Calculated properties

Q: What does HSE06 on r2SCAN geometries give for an O atom (bonded to 2 Ga and 1 Zn at 1.83 to 1.91 Å) in amorphous InGaZnO4 (defect-free, quenched sample 6) (remark: such values missed their lab check; a learned potential made the glass)?
A: The ¹⁷O NMR quadrupolar coupling parameter C_Q is 5.56 MHz.